A film with its surfaces parallel to the (11-20) planes of LaZrPd2Sb2 (slab thickness of about 9 Å, indexed in the ordered cell, La atoms nearest the surface replaced with Lu) was studied in HSE12, where its vacuum work function equals 4.15 eV.
Within r2SCAN, TiVAl2 (P4/mmm) is found to have a formation energy from the elements of -0.36 eV/atom.
Within HSE06, the Ag2CdSiSSe3(010) surface (#8) (8.2 Å thick film) is found to have an electron affinity χ of 4.21 eV.
Within r²SCAN+SOC, a neutral missing In atom in In3BN4 (#215) (supercell size: 64 atoms, reference: pure elements) (remark: doubtful: it includes the strain energy of another functional's geometry) is found to have an E_f of 5.16 eV.
Within r2SCAN, the (100) surface of KMnTe2 (I-4m2) (6.4 Å film) is found to have a DOS within ~0.2 eV of E_F of 0.291 states/eV per atom and a largest local spin magnetic moment μ_spin of 4.419 μ_B.
Within HISS, the β-TiCu4(100) surface (6.7 Å thick film) is found to have a vacuum work function of 4.11 eV.
ordered Mg0.5Zn1.5MnSe3 (#189) was studied in r2SCAN, where its density equals 4.750 g/cc, its average nearest-neighbor distance ⟨d_NN⟩ equals 2.503 angstrom, its lattice parameter along the a axis equals 7.514 angstrom, its c lattice constant equals 5.749 angstrom, its mean nearest-neighbour (NN) distance of manganese for a coordination number of 5 equals 2.649 angstrom and its mean nearest-neighbour (NN) distance of zinc for a coordination number of 5 equals 2.653 angstrom.
The (11-20) surface of Y3PdAg2 (P-3m1) (7.5 Å film) was studied in PBEsol, where its vacuum work function equals 3.33 eV.